Computed values

Er2Ni2Sn (space group #127) / linear response in r2SCAN / λep: 0.386
HfZr5N3 (space group Cmmm) / linear response in r2SCAN / λep: 0.42
CNTi2 (space group #166) / linear response in PBEsol / λep: 0.44
Al3Ca2 (space group #166), spin-orbit: if heavy / linear response in r2SCAN / λep: 0.27